First-principles data

1. cubic TiN (Fm-3m), In_Ti center: r²SCAN (remark: not checked against measurements) In impurity formation energy, referenced to bulk In and bulk Ti 5.99 eV
2. beta-Si3N4 (P63/m), H_i–Mg_Si, net spin 1 μB at charge 0 and 0 μB at charge -1, in a metastable form at charge 0: HISS (remark: such values missed their lab check) effective mode energy in charge state 0, one-dimensional 0/-1 configuration coordinate 67 meV, Franck–Condon shift dFC in charge state -1, from the geometry of charge state 0 1.02 eV, Huang–Rhys factor in charge state -1, starting from the geometry of charge state 0 12, effective mode energy in charge state -1, one-dimensional 0/-1 configuration coordinate 75 meV, PL FWHM (0 K, electron capture, initial charge 0) 0.69 eV
3. amorphous indium zinc oxide with an atomic In:Zn ratio of 1:3, O atom (of a hydroxyl; neighbours In at 2.10 Å (which has 6 O), In at 2.20 Å (5 O), In at 2.32 Å (6 O); H at 0.973 Å; 0.97 Å from the defect) at interstitial H (charge +1; as a hydroxyl; nearest metals Zn at 2.3 Å, In at 2.5 Å, In at 2.5 Å, In at 2.7 Å and In at 2.8 Å): r2SCAN ΔSCF (remark: a learned potential made the glass; without the cell's charged background, about 0.2 eV higher per unit of positive charge) O 1s core-level binding energy shift relative to the O average in the defect-free film 1.84 eV
4. (111)-oriented polar orthorhombic HfO2 (space group Pca2_1) between short-circuited (0001)-oriented cobalt electrodes, 6 cation planes thick, hcp Co strained to fit the film, abrupt single-domain model, polarization counted from cubic fluorite: PBEsol on r2SCAN+rVV10 geometries (remark: the same calculation in HSE06 missed its lab check; an electrode reconstructed) EC − EF at the interface that the polarisation points away from 1.71 eV, EC − EF at the interface that the polarisation points towards 1.81 eV, depth of the valence-band maximum below the electrode Fermi level (P away from the interface) 2.66 eV, depth of the valence-band maximum below the electrode Fermi level (P toward the interface) 2.57 eV
5. non-crystalline In–Ga–Zn oxide with [In]:[Ga]:[Zn] = 1:1:4, Ga atom (bonded to 4 O; 3.78 Å from the defect) at an O vacancy holding one H (charge +1; as H on metal; the missing O was bonded to 1 In and 2 Zn; nearest metals Zn at 1.7 Å, Zn at 1.7 Å, Zn at 2.8 Å, In at 3.0 Å and In at 3.3 Å): r²SCAN (remark: not checked against measurements; a learned potential made the glass; includes a lasting rearrangement of the glass; without the cell's charged background, about 0.2 eV higher per unit of positive charge; with the core hole its sign may differ) Ga 1s XPS binding energy shift (initial-state approximation) referenced to the mean of all Ga sites in the defect-free film -0.11 eV, initial-state Ga 1s core-level shift (CLS) from the same atom's binding energy in the pristine structure -0.16 eV
6. *CH3CH2OH → *CH3CHOH + *H on (CH3)3CN*-precovered Mo(110), 2.9 (CH3)3CN* nm⁻², 1.75 nm² cell: r2SCAN+rVV10//rev-vdW-DF2 (remark: the same calculation in rev-vdW-DF2 missed its lab check on clean surfaces' barriers; any barrier to entering the layer is left out) transition-state energy relative to the gas-phase reactant -0.01 eV
7. CO adsorbed on GaN(0001), with three F for every four top Ga atoms, coverage 0.95 per nm², intact: r2SCAN+rVV10 (remark: the slab has an unscreened polarization field) surface preparation energy (distortion to the adsorption geometry) 0.31 eV, adsorbate contribution to the deformation energy 0.01 eV, interaction energy between the deformed adsorbate and the deformed surface -1.31 eV, nonlocal dispersion contribution to the adsorption energy -0.14 eV, ΔZPE_ads 0.07 eV, highest harmonic vibrational frequency of the adsorbate 2288 cm-1
8. zinc-blende GaP, P_Ga center, charge -1, spin 1/2, about C3v symmetry, nucleus: P with 3 Ga at 2.32 Å, 3.2 Å from the atom with the most spin: PBEsol on HSE06 geometries spin-up minus spin-down electron count in the atom's Voronoi cell 0.029 electrons